Simulation summary

complex of one oxygen vacancy and 2 fluorine atoms near the a-SiO$_{2}$/a-InGaZnO$_{4}$ interface, 1.3 Å into the amorphous InGaZnO4 from interface 1 by HSE06 hybrid DFT (remark: one site in one model; shallow levels aren't counted) -> stable defect charge from VBM to CBM of amorphous InGaZnO$_{4}$ 0.00 e
F-decorated O vacancy near the interface of amorphous HfO$_{2}$ on amorphous InGaZnO$_{4}$, 0.8 Å into the amorphous InGaZnO4 from interface 1 by HISS (remark: one site in one model; shallow levels aren't counted; includes a wider rearrangement of the stack) -> stable defect charge from VBM to CBM of amorphous InGaZnO$_{4}$ 1 e
an O vacancy with added H near the interface of amorphous Al2O3 on amorphous InGaZnO4, 6.4 Å into the amorphous InGaZnO4 from interface 1 by HISS (remark: one site in one model; shallow levels aren't counted; the passivant doesn't stay bonded at the defect; includes a wider rearrangement of the stack) -> stable defect charge from VBM to CBM of amorphous InGaZnO$_{4}$ 3 e